r²SCAN predicts that near-interface N_O in an a-SiO$_{2}$/a-InGaZnO$_{4}$ stack (6.5 Å into the amorphous InGaZnO4 from interface 1) (remark: one site in one model; the glass itself may hold the carrier; includes a wider rearrangement of the stack; an unsure charge correction; the same calculation in HSE06 missed its lab check) has a +4/-1 trap level above the valence band edge of amorphous InGaZnO$_{4}$ of 1.28 eV.